vacancy-compensated Be-doped Pca2₁ ZrO2, Be on 3.12% of cation sites and vacancies on 1.56% of O sites, (111) film at -2% biaxial strain, one quasi-random Zr31BeO63 cell; r²SCAN+rVV10; mass per unit volume 6.030 g/cm^3; effective polar phonon frequency 319 1/cm
tetragonal (P42/nmc) phase of Hf0.5Zr0.5O2 doped with Sc on 6.25% of cation sites, with 1.56% of the O sites vacant for charge compensation, clamped to the polar phase's (111) plane at -1% biaxial strain, in its own lowest orientation, one quasi-random Hf15Zr15Sc2O63 cell; r²SCAN+rVV10; mass per unit volume 8.064 g/cm^3; effective polar phonon frequency 209 1/cm
Ti-substituted Hf0.5Zr0.5O2 (monoclinic, P21/c) with a Ti cation fraction of 6.25%, clamped to the polar phase's (001) plane at 0% biaxial strain, in its own lowest orientation, one quasi-random Hf15Zr15Ti2O64 cell; r²SCAN+rVV10; mass per unit volume 7.862 g/cm^3; effective polar phonon frequency 341 1/cm
vacancy-compensated Sc-doped Pca2₁ HfO2, Sc on 6.25% of cation sites and vacancies on 1.56% of O sites, (001) film at -2% biaxial strain, one quasi-random Hf30Sc2O63 cell; r²SCAN+rVV10; mass per unit volume 10.384 g/cm^3; effective polar phonon frequency 329 1/cm
monoclinic (P21/c) Hf0.5Zr0.5O2 with S on 3.12% of the anion sites, stress-free, one quasi-random Hf16Zr16O62S2 cell; r²SCAN+rVV10; mass per unit volume 7.997 g/cm^3; effective polar phonon frequency 335 1/cm
zirconium silicide (ZrSi2) (Cmcm), antisite mixing between the sublattices, long-range order parameter 0.89, where 1 is ordered and 0 random; DFT (PBEsol); mass per unit volume 4.92 g/cm^3; volume dilatation referred to a perfect lattice of as many sites (uncertain by no less than 0.5 percentage points) 1.6 %
yttrium- and germanium-doped Pca2_1 ZrO2 with the two dopants on 12.5% and 6.25% of the cation sites respectively and 3.12% of the O sites vacant for charge compensation, stress-free, one quasi-random Zr26Y4Ge2O62 cell; r²SCAN+rVV10 (remark: the polar phase is strongly distorted); mass per unit volume 5.835 g/cm^3; effective polar phonon frequency 250 1/cm
HfO2:Gd,Ta (6.25 and 6.25 cat%, respectively) in the monoclinic P21/c phase, stress-free, one quasi-random Hf28Gd2Ta2O64 cell; r²SCAN+rVV10; mass per unit volume 10.068 g/cm^3; effective polar phonon frequency 338 1/cm